Within r2SCAN+SOC, CaFePN [P4/nmm] is found to have a N(E) within ~0.2 eV of EF of 0.268 states/eV per atom. Within r²SCAN, the Ca_{i}^0 defect in tetragonal Ir3Ti2Ca [P4/mmm, tetragonal] (calculated in a cell of 54 atoms) (remark: doubtful) is found to have a N(E) within ~0.4 eV of EF of 0.471 states/eV per atom.